First-principles data

Si(001)-2x1:H, reaction SnCl4(g) + H* → SnCl3* + HCl(g) (exchange with a surface group; the two bonds swap partners) at a surface Ge atom next to Ge, A = 2.36 nm² per surface cell; rev-vdW-DF2//r2SCAN+rVV10 (remark: not checked against measurements; other bonds change too); reaction energy from separated reactants to separated products: -0.61 eV; energy of the adsorbed products relative to the separated reactants, before desorption: -0.87 eV; desorption energy E_des (gaseous product): 0.25 eV
gas-phase dissociative ionization e⁻ + GeH(NMe2)2 → Ge(NMe2)2⁺ + H + 2 e⁻; ωB97M-V//ωB97X-D3(BJ) (remark: not checked against measurements); thermochemical threshold at 0 K: 8.62 eV
borophosphosilicate glass with a 3:2:14 molar ratio of boron to phosphorus to silicon (model composition Si28B6P4O75), reaction B-O + HCl → B-Cl + H-O of one molecule with one B-O bond, one typical site, d(B–O) = 1.35 Å, ∠B–O–Si = 142°, attacked B coordination 3 O, leaving O coordination 1 B + 1 Si; r2SCAN+rVV10 (remark: this method missed its lab check on reaction energies; the glass is a bond-switching model); ΔG of reaction at 25 °C, 1 bar per gas: 1.06 eV; ΔG of reaction at 400 °C, 1 bar per gas: 1.63 eV; ΔG of reaction at 900 °C, 1 bar per gas: 2.36 eV
gaseous ZrCl(OiPr), name: chloro(isopropoxo)zirconium; ωB97M-V//ωB97X-D3(BJ) (remark: not checked against measurements; a ground state's spin is unsure); adiabatic EA: 1.14 eV
transition state of the gas-phase reaction MoO2Br2 + Si(OCH3)(OSiH3)3 → MoO(OSi(OSiH3)3)(CH3O)Br2, singlet path; second reactant: a molecular model of a methoxy group; surface modeled: silica; ωB97X-D3(BJ); r_Si–O (breaking bond): 1.80 Å; Mayer bond index of the breaking Si···O bond: 0.72; bond-forming Mo···O distance: 2.11 Å; MBO of the forming Mo–O bond: 0.43; bond-forming Si···O distance: 1.89 Å; MBO of the forming Si–O bond: 0.57
wurtzite GaN in which Be replaces 6.25% of the cations and 2.08% of the N sites are left vacant for charge compensation, σ = 0, monodomain, single SQS configuration, Ga45Be3N47; LDA (remark: not checked against measurements); stiffness matrix element C11: 347 GPa; stiffness matrix element C12: 131 GPa; stiffness matrix element C13: 97 GPa; stiffness matrix element C33: 387 GPa; stiffness matrix element C44: 90 GPa
adsorbed SiCl2CH3 on Si-terminated C54-TiSi2(111); r2SCAN+rVV10//rev-vdW-DF2 (remark: the same calculation in rev-vdW-DF2 missed its lab check); E_f (vs. CH4(g), SiH4(g), HCl(g), H2(g)): -2.17 eV
As2Hf in Pnma, orthorhombic, relaxed using the r2SCAN functional, b the shortest axis and c the longest; r2SCAN + SOC + Boltzmann transport with a constant mean free path (remark: not checked against measurements); three-axis average of the transverse orbital MR at a field-mean free path product of 100 T nm: 3.4 %; three-axis average of the transverse orbital MR at a field-mean free path product of 1000 T nm: 110 %; three-axis-averaged longitudinal orbital magnetoresistance at Bλ = 100 T·nm: 1.2 %; three-axis-averaged longitudinal orbital magnetoresistance at Bλ = 1000 T·nm: 15 %
(100) AgCl, reaction Ag(acac)* → Ag vacancy + Ag(acac)(g) at a top Ag atom (originally bonded to 4 Cl), surface area of 1.81 nm² per cell; RPBE//r2SCAN+rVV10 (remark: not checked against measurements; the whole slab distorted, so it may not be the real surface); E_des of the etch product: 0.23 eV
amorphous InGaZnO4 of low density (5.53 g/cm³), Zn atom (with a share of the trapped electrons; neighbours O at 2.01, 2.01 and 2.06 Å; nearest metal Ga at 2.51 Å; 1.76 Å from the defect) at an O vacancy (charge 0; the missing O was bonded to 1 In, 2 Ga and 1 Zn; nearest metals Ga at 1.7 Å, Zn at 1.8 Å, In at 2.4 Å, Ga at 2.5 Å and Ga at 3.4 Å); r2SCAN (remark: such values missed their lab check; a learned potential made the glass); ⁶⁷Zn NMR quadrupolar coupling parameter C_Q: 13.1 MHz; asymmetry η_Q of the quadrupole coupling tensor: 0.83
hydrogenated amorphous silicon carbon nitride (SiCN:H) with 39 at.% H (model composition Si36N22C28H54), reaction Si-C + H2 → Si-H + H-C of one molecule with one Si-C bond, one representative site: d(Si–C) = 1.92 Å, attacked Si neighbors 2 N + 2 C, leaving C neighbors 4 Si, ∠Si–C–Si = 98°, 106°, 108° from this bond; PBE0-D3(BJ) on r2SCAN+rVV10 geometries (remark: the same calculation in r2SCAN+rVV10 missed its lab check on reaction energies; the glass is a bond-switching model); reaction energy ΔE referenced to the isolated molecule and the bare glass, negative if favorable: 1.10 eV
decomposition of surface-bound NH3 to surface-bound NH2 and H on Ru(0001) with 9.8 coadsorbed CH per nm², in-plane cell area 1.02 nm²; harmonic transition-state theory on RPBE//rev-vdW-DF2 (remark: the barrier may be too high, as the path starts above the reactants' lowest state; any barrier to entering the layer is left out); common logarithm of the reaction probability per surface collision from the gas phase at 300 °C, layer blocking not included: -10.9